Task: estimate the B3LYP-D4/C-PCM with no outer waters result for [Zr(C3H3O4)(OH)(H2O)4]²⁺ dissolved in water (pentagonal bipyramidal, singlet, ligand bound by 2 carboxyl O, protonated at carboxyl O; ligand, in any protonation state: malonate).
Answer: shortest bond length from Zr to the ligand's carboxyl O 2.094 Å, longest bond length from Zr to the ligand's carboxyl O 2.229 Å, bond length from Zr to hydroxide 1.904 Å, shortest bond length from Zr to water 2.249 Å and longest bond length from Zr to water 2.289 Å